Simulation summary

B replacing Nb (B_{Nb}) in trigonal lithium niobate was studied in hybrid DFT (HSE06), where its r_min(B–O), charge state q = +4 equals 1.37 Å, its off-center displacement of B (charge state +4) equals 1.56 Å, its r_min(B–O), charge state q = +3 equals 1.38 Å, its off-center displacement of B (charge state +3) equals 1.54 Å, its r_min(B–O), charge state q = -2 equals 1.39 Å and its off-center displacement of B (charge state -2) equals 1.01 Å. A B interstitial (B_{i}) in zirconium silicate in #141 was studied in DD-RSH-CAM, where its r_min(B–O), charge state q = +3 equals 1.46 Å, its r_min(B–O), charge state q = +1 equals 1.39 Å, its r_min(B–O), charge state q = -1 equals 1.30 Å and its r_min(B–O), charge state q = -3 equals 1.42 Å.